Computed values

crystal  symmetry  case  theory  remark  bulk modulus B$_0$ [GPa]
ZrPtAu7  Imm2  -  SevenNet-0 (machine-learned potential)  -  135
Nb$_5$Se$_2$  I4/mmm  -  GFN1-xTB (tight binding)  doubtful: it relaxed to a cell whose proportions differ from the given one's by over 8%  82
Sr2PdLiAs2  Pmma  -  MACE-MPA-0 (machine-learned potential)  -  51
SrPdAl  P$\bar{6}$2m  -  PET-OMat-S (machine-learned potential)  -  57
W$_3$Se$_4$  P6$_3$/m  on the lattice of Nb3Se4  PET-OMat-S (machine-learned potential)  -  50
ZrPt$_5$Co$_2$  I4/mmm  -  SevenNet-l3i5 (machine-learned potential)  -  233
Ni$_2$CoAuSe$_8$  C2/m  -  PET-OMat-S (machine-learned potential)  -  43
Sc$_2$FeAl$_4$Sn$_2$  I4/mmm  -  HSEsol  -  96